Computed values

Ni$_4$ScSb in F$\bar{4}$3m
functional: r2SCAN meta-GGA
field gradient Vzz (Sc): 0.02 ×10²¹ V/m²
field gradient Vzz (Ni): -6.46 ×10²¹ V/m²
field gradient's asymmetry (Ni): 0.05
quadrupole coupling size (Ni): 25.3 MHz
highest NQR line (Ni): 12.7 MHz
field gradient Vzz (Sb): 0.77 ×10²¹ V/m²

BaNbS3 in Pm-3m
functional: r2SCAN meta-GGA
field gradient Vzz (Ba): 0.00 ×10²¹ V/m²
field gradient Vzz (Nb): 0.00 ×10²¹ V/m²
field gradient Vzz (S): 2.43 ×10²¹ V/m²
field gradient's asymmetry (S): 0.00
quadrupole coupling size (S): 4.08 MHz
highest NQR line (S): 2.04 MHz